compound; symmetry; case; functional; remark; result
HfTi₄Nb₂N₇; R3m; -; PBE; -; calculated band gap Eg 0.00 eV
GeSb₂Se₄; R3̄m; +1.5% biaxial (0001) strain at constant perpendicular cell length; PBEsol; -; "mean NN distance 2.770 Å; shortest Sb–neighbor distance in the first coordination shell 2.815 Å; maximum first-shell Sb–neighbour separation r_max 2.815 Å"
tungsten telluride; -; 2D form, -0.8% in-plane biaxial strain; LAK; -; ionization potential 4.67 eV
PbZrTa2Se8; Cm; -; PBE; doubtful: the gap is so narrow that the bands may be inverted; effective mass of electrons 0.35 m0
antifluorite lithium sulphide; -; -; PBE+D4; -; calculated band gap Eg 3.37 eV
NaBi; P4/mmm; -; SevenNet-0 (machine-learned potential); -; compression modulus 23 GPa
Ti4Pt3RuSi8; Pm; -; optB88-vdW; -; calculated band gap Eg 0.00 eV
MgZnO₂; C2/m; -1.2% uniaxial strain parallel to [100]; PBEsol; doubtful; harmonic mean of the directional hole effective masses 0.931 m0
NaFeHf2O6; Amm2; -; LAK; not the ground state; "harmonic mean of the directional hole effective masses 1.833 m0; largest single-site spin moment (m_max) 4.065 μ_B"
cadmium germanium nitride; P3m1; -; MACE-MPA-0 (machine-learned potential); -; "Hill shear modulus 39.13 GPa; Young's modulus (Voigt–Reuss–Hill average) 105.7 GPa; elastic constant C11 148.7 GPa; elastic constant C12 74.54 GPa; elastic constant C13 94.88 GPa; elastic constant C33 301.9 GPa"
Ti₃MoSi₄; Pmmm; -2.25% biaxial (010) strain at constant perpendicular cell length; r²SCAN; -; "electronic density of states near the Fermi level (within about 0.2 eV) 0.525 states/eV per atom; strain energy per atom 20.87 meV per atom; avg. in-plane stress (+ = tension) -10.94 GPa"
wurtzite aluminum nitride; -; [112̄0] axis strained by +2.4%, remaining dimensions unchanged; PBE; -; "strain energy per atom 6.833 meV per atom; σ_uniaxial (tensile > 0) 8.340 GPa"